Calculated properties

HSE06 on r2SCAN geometries predicts that an In atom (bonded to 6 O; 3.90 Å from the defect) at an O vacancy holding one H (charge +1; as H on metal; the missing O was bonded to 1 In, 1 Ga and 2 Zn; nearest metals Zn at 1.7 Å, Zn at 1.8 Å, Ga at 2.1 Å, In at 3.0 Å and Zn at 3.2 Å) in amorphous InGaZnO4 (cooled at 3 K/ps) (remark: such values missed their lab check, which had only other elements; a learned potential made the glass; includes a lasting rearrangement of the glass) has a quadrupole coupling C_Q of ¹¹⁵In of -227 MHz.